Simulation summary

With PBEsol, we obtain for AgPt (space group P4/mmm, No. 123) a VRH Young's modulus of 139.8 GPa and an ω_max(Γ) of the simulation cell of 197.9 cm-1.

With PBEsol, we obtain for tetragonal PbTiO3 (remark: doubtful) a VRH Young's modulus of 117.7 GPa, a νH of 0.258 and a polycrystalline longitudinal elastic wave velocity vl of 4.236 km s⁻¹. Measurements on it find a Young's modulus of 81 GPa (298 K) and a Poisson's ratio of 0.2 (tetragonal perovskite).

With PBEsol, we obtain for ordered PdGe0.5Si0.5 (space group P4/mmm, No. 123) (remark: doubtful) a VRH Young's modulus of 31.17 GPa.